First-principles data

BaSrBiAsO6 (R3); PBEsol; elastic constant C13 95.32 GPa; elastic constant C33 207.3 GPa; elastic constant C44 27.33 GPa; Poisson's ratio (Hill average) 0.432; longitudinal speed of sound in a polycrystal 4.729 km/s; transverse speed of sound in a polycrystal 1.640 km/s
Ta3MoSnP3 (Amm2); WC; theoretical band gap 0.0 eV
FeCo2Ge (P4/mmm); PBEsol; theoretical band gap 0.0 eV
Ag3PO4 (P-3m1), +0.5% uniaxial strain parallel to [11-20]; HSE06; theoretical smallest direct gap 2.402 eV; energy relative to the unstrained cell 0.075 meV/atom; uniaxial stress, positive in tension 0.329 GPa
NbRhGe (F-43m); PBEsol; bulk modulus 193 GPa
ScZrInGa (P4mm); OFR2; formation energy -0.5 eV per atom
V3Cu (Cmmm), at 10 GPa; PET-OMat-S (machine-learned potential) (remark: without LO-TO splitting); highest zone-center phonon 301 cm⁻¹
Rb2MoOBr5 (I4mm), at the lattice parameters of Cs2MoOBr5; PBEsol; theoretical band gap 0.5 eV
rock-salt ScN (Fm-3m), +1.5% biaxial strain in the (110) plane; PBEsol; lowest optical phonon at the zone centre (negative if imaginary) 254.9 cm⁻¹
BaSrZnGe (Amm2); r²SCAN+D3(BJ)-ATM+SOC; formation energy -0.5 eV per atom
TiPt2Se5Te (Cm), pressurized to 3 GPa; r²SCAN+D3(BJ); lowest optical phonon at the zone centre (negative if imaginary) 46.19 cm⁻¹
Zr2GaS4 (P2/m); PBEsol; lowest optical phonon at the zone centre (negative if imaginary) 44.28 cm⁻¹; electron-phonon coupling constant λ 0.605; electrons' mean free path at 300 K 3.058 nm
Sc3Ag2Zn (P4/mmm); r²SCAN; density of states within about 0.2 eV of the Fermi level 0.716 states/eV per atom; shear modulus (Hill average) 39.42 GPa; Young's modulus (Hill average) 102.7 GPa; elastic constant C11 119.8 GPa; elastic constant C12 68.02 GPa; elastic constant C13 71.79 GPa
KLi2As (R-3m); PBEsol; lowest optical phonon at the zone centre (negative if imaginary) 63.94 cm⁻¹
ZrSnSe2Te2 (P3m1); LDA; formation energy -0.6 eV per atom
Ta2NbPd (P4/mmm); vdW-DF-cx; density of states within about 0.2 eV of the Fermi level 0.909 states/eV per atom; mean Fermi velocity 3.884 10⁵ m/s
Mo2Co3Ag (P-6m2); MACE-MPA-0 (machine-learned potential); formation energy 0.3 eV per atom
CaRhGe3 (I4mm); BEEF-vdW; density of states within about 0.2 eV of the Fermi level 0.371 states/eV per atom
CaMo2O4 (I41/amd), +2.4% uniaxial strain parallel to [100]; PBEsol; volume 11 Å³ per atom
Cs2TeBr4I2 (C2/m); PBEsol (remark: doubtful: it relaxed to a cell whose proportions differ from the given one's by over 8%); bulk modulus 11 GPa
Mo2Rh3Ni (P-6m2); PBEsol; density of states within about 0.2 eV of the Fermi level 1.048 states/eV per atom; spin polarisation near the Fermi level -15.46 %; shear modulus (Hill average) 112.5 GPa; Young's modulus (Hill average) 296.0 GPa; elastic constant C11 416.0 GPa; elastic constant C12 216.5 GPa
Ta2W3Mo2 (R-3m); PBEsol; lowest optical phonon at the zone centre (negative if imaginary) 140.0 cm⁻¹; resistivity from phonons at 300 K (in the basal plane) 4.873 μΩ cm; resistivity from phonons at 300 K (along c) 5.739 μΩ cm; electron-phonon coupling constant λ 0.201; electrons' mean free path at 300 K 20.42 nm
Al4PAs2Sb (I-42m), +2% uniaxial strain parallel to [100]; r²SCAN; theoretical band gap 1.4 eV
Li3Cl2At (Imm2); rev-vdW-DF2 (remark: without LO-TO splitting); highest zone-center phonon 377 cm⁻¹